First-principles data

ScTaIr6B in F-43m by DFT (PBE) → formation energy from the elements -0.70 eV per atom
MoSeTe in P6<sub>3</sub>mc, no. 186 by rev-vdW-DF2 → volume 23.8 A^3/atom